Calculated properties

Calculations on ZrHfSiGeSe₈ (I4̄) (1/1 SL) with DFT-PBEsol yield a calculated band gap of 0.00 eV.

Calculations on CrB-type vanadium monoboride with BEEF-vdW yield a calculated band gap of 0.00 eV. Experimentally, VB (Cmcm) has a band gap of 0 eV (metallic, no gap).